When an isolated Sc⁰–Fe⁰ atom pair (sign convention: + for a positive Fe end, state: lowest found) is calculated with scalar-relativistic r²SCAN, the dipole moment (0.2 Å apart) is 1.54 D, the dipole moment (0.25 Å apart) is -2.73 D, the dipole moment (0.3 Å apart) is -2.88 D, the dipole moment (0.35 Å apart) is -3.00 D, the dipole moment (0.4 Å apart) is 0.87 D and the dipole moment (0.45 Å apart) is 1.33 D.
When an isolated Ge⁰–Xe⁰ atom pair (sign convention: + for a positive Xe end, state: lowest found) is calculated with scalar-relativistic r²SCAN, the dipole moment (2.2 Å apart) is 3.43 D, the dipole moment (2.4 Å apart) is 3.02 D, the dipole moment (2.6 Å apart) is 2.59 D, the dipole moment (2.8 Å apart) is 2.16 D and the dipole moment (3 Å apart) is 1.75 D.
When an isolated Sc⁰–Ta⁰ atom pair (sign convention: + for a positive Ta end, state: lowest found) is calculated with scalar-relativistic r²SCAN, the dipole moment (0.3 Å apart) is -2.17 D, the dipole moment (0.35 Å apart) is -0.26 D, the dipole moment (0.4 Å apart) is 0.02 D, the dipole moment (0.45 Å apart) is -0.30 D, the dipole moment (0.5 Å apart) is -0.46 D and the dipole moment (0.6 Å apart) is -0.30 D.
When gaseous Al(OSiH2OSiH2OH)(CH3CH(CH3)O)(CH3) is calculated with ωB97X-D3(BJ), the dipole moment is 1.92 D.
When an isolated Kr⁰–Pd⁰ atom pair (sign convention: + for a positive Pd end, state: lowest found) is calculated with scalar-relativistic r²SCAN, the dipole moment (0.3 Å apart) is -2.54 D, the dipole moment (0.35 Å apart) is 4.48 D, the dipole moment (0.4 Å apart) is -1.37 D, the dipole moment (0.45 Å apart) is 0.66 D, the dipole moment (0.5 Å apart) is 0.58 D and the dipole moment (0.6 Å apart) is 0.49 D.
When gaseous Ga2(C5H8N3)2(Me)4 (C5H8N3 has SMILES C1CN2CC[N-]C2=N1) (from the crystal with space group P-1, 2 formula units per primitive cell, hypothetical packing copied from the Al analogue, an ordered model of a disordered crystal) is calculated with rev-vdW-DF2, the dipole moment is 4.13 D, the mean Ga-N bond length is 2.000 Å and the mean Ga-C bond length is 1.983 Å.
When gaseous As(NHMe)3 is calculated with PBE0-D3(BJ), the dipole moment is 0.83 D, the HOMO energy is -6.18 eV, the calculated HOMO-LUMO gap is 5.98 eV, the zero-point energy is 429.9 kJ/mol, the standard entropy at 298 K is 429 J/(mol K) and the harmonic wavenumber of the strongest infrared band is 2990 cm-1.
We ran ωB97M-V without VV10//ωB97X-D3(BJ) on gaseous SiHBr3 (name: tribromosilane) and found that its dipole moment is 0.65 D and its mean static electronic polarizability is 13.2 Å³.
We ran ωB97X-D3(BJ) on gaseous W((CH3)3CNH)F5 and found that its dipole moment is 5.38 D.
When gaseous IrCl(NH2) (name: amidochloroiridium) is calculated with ωB97M-V without VV10//ωB97X-D3(BJ) (remark: a ground state's spin is unsure), the dipole moment is 3.76 D.
When gaseous Ta(NEt2)3 (name: tris(diethylamido)tantalum) is calculated with ωB97M-V without VV10//ωB97X-D3(BJ), the dipole moment is 0.24 D.
We ran ωB97M-V without VV10//ωB97X-D3(BJ) on gaseous SeOF2 (name: difluorooxoselenium) and found that its dipole moment is 2.93 D.
We ran scalar-relativistic r²SCAN on an isolated pair of neutral Be and Xe atoms (lowest electronic state found, positive if the Xe end is positive) and found that its dipole moment (0.125 Å apart) is 2.17 D, its dipole moment (0.15 Å apart) is 2.54 D, its dipole moment (0.2 Å apart) is -3.67 D, its dipole moment (0.25 Å apart) is -3.13 D, its dipole moment (0.3 Å apart) is -3.45 D and its dipole moment (0.35 Å apart) is 3.10 D.
When an isolated Ne⁰–Re⁰ atom pair (sign convention: + for a positive Re end, state: lowest found) is calculated with scalar-relativistic r²SCAN, the dipole moment (3.25 Å apart) is -0.31 D.
We ran scalar-relativistic r²SCAN on an isolated pair of neutral Fe and Ru atoms (lowest electronic state found, positive if the Ru end is positive) and found that its dipole moment (1.2 Å apart) is -0.08 D, its dipole moment (1.3 Å apart) is 0.04 D, its dipole moment (1.4 Å apart) is 0.16 D, its dipole moment (1.5 Å apart) is 0.73 D, its dipole moment (1.6 Å apart) is 0.87 D and its dipole moment (1.8 Å apart) is 0.62 D.
We ran scalar-relativistic r²SCAN on an isolated Na⁰–Ba⁰ atom pair (sign convention: + for a positive Ba end, state: lowest found) and found that its dipole moment (1.1 Å apart) is 3.70 D, its dipole moment (1.2 Å apart) is 3.44 D, its dipole moment (1.3 Å apart) is 3.34 D, its dipole moment (1.4 Å apart) is 3.32 D, its dipole moment (1.5 Å apart) is 3.32 D and its dipole moment (1.6 Å apart) is 2.75 D.
When gaseous IrCp(SMe2) (name: (cyclopentadienyl)(dimethyl sulfide)iridium) is calculated with ωB97M-V without VV10//ωB97X-D3(BJ) (remark: a ground state's spin is unsure), the dipole moment is 2.53 D.
We ran ωB97X-D3(BJ) on gaseous Ni(NH2NH)Cl (remark: a ground state's spin is unsure) and found that its dipole moment is 5.96 D.
We ran scalar-relativistic r²SCAN on an isolated pair of neutral V and Ga atoms (lowest electronic state found, positive if the Ga end is positive) and found that its dipole moment (0.25 Å apart) is 0.14 D, its dipole moment (0.3 Å apart) is -0.57 D, its dipole moment (0.35 Å apart) is -2.03 D, its dipole moment (0.4 Å apart) is -3.38 D, its dipole moment (0.45 Å apart) is -3.86 D and its dipole moment (0.5 Å apart) is -3.21 D.
When gaseous SiF(NH2)3 (name: triaminofluorosilane) is calculated with ωB97M-V without VV10//ωB97X-D3(BJ), the dipole moment is 2.15 D.
We ran PBE0-D3(BJ) on gaseous Pd(iPrCp)2 (remark: a ground state's spin is unsure) and found that its dipole moment is 0.40 D, its HOMO energy is -4.51 eV, its calculated HOMO-LUMO gap is 2.79 eV, its zero-point energy is 878.1 kJ/mol, its standard entropy at 298 K is 585 J/(mol K) and its harmonic wavenumber of the strongest infrared band is 3123 cm-1.
When gaseous BF3 is calculated with PBE0-D3(BJ), the dipole moment is 0.00 D, the HOMO energy is -12.24 eV, the calculated HOMO-LUMO gap is 11.96 eV, the zero-point energy is 32.9 kJ/mol and the standard entropy at 298 K is 255 J/(mol K).
When an isolated Be⁰–Tl⁰ atom pair (sign convention: + for a positive Tl end, state: lowest found) is calculated with scalar-relativistic r²SCAN, the dipole moment (1 Å apart) is 0.34 D, the dipole moment (1.1 Å apart) is 0.57 D, the dipole moment (1.2 Å apart) is 0.71 D, the dipole moment (1.3 Å apart) is 0.76 D, the dipole moment (1.4 Å apart) is 0.72 D and the dipole moment (1.5 Å apart) is 0.63 D.
When an isolated Be⁰–Na⁰ atom pair (sign convention: + for a positive Na end, state: lowest found) is calculated with scalar-relativistic r²SCAN, the dipole moment (2 Å apart) is 2.33 D, the dipole moment (2.2 Å apart) is 2.66 D, the dipole moment (2.4 Å apart) is 2.83 D and the dipole moment (2.6 Å apart) is 2.90 D.
When gaseous InC9H19N2, the monomer of In2(C7H13N2)2(Me)4 (C7H13N2 has SMILES CC(C)[N-]C1=NCCC1) (from the crystal with space group P21/c, 2 formula units per primitive cell, hypothetical packing copied from the Al analogue) is calculated with rev-vdW-DF2, the dipole moment is 1.77 D.
When gaseous AsH2(OSiMe3) (name: (trimethylsiloxy)arsine) is calculated with ωB97M-V without VV10//ωB97X-D3(BJ), the dipole moment is 1.03 D.
When an isolated Cr⁰–Ag⁰ atom pair (sign convention: + for a positive Ag end, state: lowest found) is calculated with scalar-relativistic r²SCAN, the dipole moment (1.2 Å apart) is -0.80 D, the dipole moment (1.3 Å apart) is -0.65 D, the dipole moment (1.4 Å apart) is -0.90 D, the dipole moment (1.5 Å apart) is -1.19 D, the dipole moment (1.6 Å apart) is -1.44 D and the dipole moment (1.8 Å apart) is -1.57 D.
We ran ωB97M-V without VV10//ωB97X-D3(BJ) on gaseous BMe(OH) (name: hydroxo(methyl)boron) and found that its dipole moment is 0.61 D.
We ran scalar-relativistic r²SCAN on an isolated pair of neutral Ca and Sb atoms (lowest electronic state found, positive if the Sb end is positive) and found that its dipole moment (0.6 Å apart) is -3.37 D, its dipole moment (0.7 Å apart) is -1.75 D, its dipole moment (0.8 Å apart) is -2.69 D, its dipole moment (0.9 Å apart) is -3.10 D, its dipole moment (1 Å apart) is -5.52 D and its dipole moment (1.1 Å apart) is -5.83 D.
We ran ωB97M-V without VV10//ωB97X-D3(BJ) on gaseous Ti(NEt2)2 (name: bis(diethylamido)titanium) and found that its dipole moment is 1.47 D.
We ran scalar-relativistic r²SCAN on an isolated pair of neutral Ga and Ba atoms (lowest electronic state found, positive if the Ba end is positive) and found that its dipole moment (2.2 Å apart) is 7.39 D, its dipole moment (2.4 Å apart) is 3.01 D and its dipole moment (2.6 Å apart) is 4.11 D.
We ran scalar-relativistic r²SCAN on an isolated Ca⁰–Re⁰ atom pair (sign convention: + for a positive Re end, state: lowest found) and found that its dipole moment (2.2 Å apart) is -5.49 D and its dipole moment (2.4 Å apart) is -5.66 D.